Task: estimate the GGA-PBEsol result for the (100) surface of tetragonal Ga2Al3As3Sb2 (I-4m2) (film thickness 4.2 Å).
Answer: calculated band gap 0.97 eV

Q: What does r²SCAN+SOC give for the (100) surface of tetragonal intermetallic CuIn5 (I4/mcm) (film thickness 3.5 Å) (remark: doubtful)?
A: The density of states within about 0.2 eV of the Fermi level is 0.379 states/eV per atom.

Task: estimate the PET-MAD-S 1.6 (machine-learned potential) result for monoclinic HgZnSSe (Pm).
Answer: shear modulus (Hill average) 19.83 GPa, Young's modulus (Hill average) 53.31 GPa, Poisson's ratio (Hill average) 0.344, longitudinal speed of sound in a polycrystal 3.599 km/s, transverse speed of sound in a polycrystal 1.754 km/s and elastic Debye temperature 202.6 K

Task: estimate the GGA-PBEsol result for an isolated sheet of hafnium molybdenum tin selenide HfMoSn2Se8.
Answer: work function 5.49 eV

Q: What does r2SCAN meta-GGA give for the (10-11) surface of mu-phase Ta7Fe6 (film thickness 8.4 Å)?
A: The density of states within about 0.2 eV of the Fermi level is 0.889 states/eV per atom, the spin polarisation near the Fermi level is 0.71 % and the largest spin moment on one atom is 3.031 μB.

Task: estimate the r2SCAN meta-GGA result for the (100) surface of Ag2GaAl6 (C2/m) (12.7 Å film).
Answer: work function 4.05 eV

Task: estimate the r2SCAN meta-GGA result for a film with its surfaces parallel to the (010) planes of intermetallic HfZr3Nb (thickness: approx. 14 Å, indexing: ordered cell, substitution: Ti for outermost Zr).
Answer: density of states within about 0.2 eV of the Fermi level 1.338 states/eV per atom

Q: What does HSE06 hybrid DFT give for tetragonal aluminum telluride Al2Te5 (I4/m)?
A: The bulk modulus is 15 GPa.

Task: estimate the r2SCAN meta-GGA result for the (100) surface of tetragonal zirconium copper silicide ZrCuSi2 (P4/nmm) (film thickness 3.7 Å).
Answer: work function 4.64 eV

Task: estimate the r2SCAN meta-GGA result for neutral gallium on the antimony site (Ga_{Sb}) in cubic rhodium gallium antimonide RhGaSb (F-43m) (24 atoms/cell).
Answer: mean outward shift of the defect site's first shell of neighbours -0.033 Å and largest shift of a host atom 0.080 Å

Task: estimate the HSE06 hybrid DFT result for tetragonal yttrium scandium indium nitride Y2Sc3In2N7 (I4mm) (remark: doubtful: it includes the strain energy of another functional's geometry).
Answer: formation energy -1.34 eV/atom

Task: estimate the r2SCAN meta-GGA result for a neutral gold-site vacancy (V_{Au}) (next to 8 Ag and 4 Au) in tetragonal intermetallic Au3Ag2 (P4/m) (30 atoms/cell).
Answer: mean outward shift of the defect site's first shell of neighbours -0.034 Å and largest shift of a host atom 0.061 Å

Q: What does HSE06 hybrid DFT give for tetragonal SnPb7S2Se4Te2 (I4/mmm)?
A: The mean electron effective mass is 0.14 m_e.

Q: What does r2SCAN meta-GGA give for a neutral fluorine-site vacancy (V_{F}) in trigonal Li2CrO2F (P-3m1) (pure-element reservoirs, 24-atom supercell) (remark: not the ground state; doubtful: the cell isn't fully relaxed)?
A: The formation energy is 7.30 eV.

Task: estimate the sX-LDA result for the (010) surface of TlGeI3 (Pnma) (6.5 Å film).
Answer: ionization energy 6.45 eV

Q: What does r2SCAN meta-GGA give for a barium-for-strontium substitution (Ba_{Sr}) (8-fold site) in orthorhombic intermetallic Sr6Zn5Al (Cmmm) (16.7% Ba doping)?
A: The density of states within about 0.4 eV of the Fermi level is 0.677 states/eV per atom.

Task: estimate the MACE-MPA-0 (machine-learned potential) result for tetragonal intermetallic ZrScCo4Al2 (P4/mmm).
Answer: transverse speed of sound in a polycrystal 3.185 km/s and elastic Debye temperature 443.6 K

Q: What does GGA-PBEsol give for a neutral scandium-site vacancy (V_{Sc}) (site 3 of 3) in trigonal scandium hafnium tin carbide Sc3HfSn2C2 (P3m1) (pure-element reservoirs, 32-atom supercell) (remark: doubtful)?
A: The formation energy is 5.22 eV.

Q: What does PBEsol+DMFT give for a copper-for-niobium substitution (Cu_{Nb}) in monoclinic gadolinium niobate (GdNbO4) (C2/c) (12.5% Cu doping)?
A: The largest lasting moment of a d shell in the paramagnet is 0.018 μB and the largest instantaneous moment of a d shell is 0.899 μB.

Q: What does HSE06 hybrid DFT give for the (010) surface of monoclinic Cu2HgGeS3Te (Cm) (film thickness 4.0 Å)?
A: The calculated smallest direct gap is 2.281 eV.

Q: What does HISS give for trigonal strontium magnesium zinc germanide SrMgZn2Ge2 (P-3m1)?
A: The density of states within about 0.4 eV of the Fermi level is 0.116 states/eV per atom.

Q: What does HSE06 hybrid DFT give for the (110) surface of HfTiAg2 (P4mm) (7.1 Å film)?
A: The density of states within about 0.2 eV of the Fermi level is 0.686 states/eV per atom.

Task: estimate the r²SCAN+rVV10 result for a rhodium-for-platinum substitution (Rh_{Pt}) (site 3 of 3) in a sheet of VPt3S2Se6 (11.1% Rh doping).
Answer: net spin moment of the cell 2.002 μB and largest spin moment on one atom 1.094 μB

Task: estimate the SCAN+rVV10 result for neutral selenium on the platinum site (Se_{Pt}) (site 1 of 5) in trigonal Pt5SSe8Te (P3m1) (45 atoms/cell).
Answer: density of states within about 0.4 eV of the Fermi level 0.219 states/eV per atom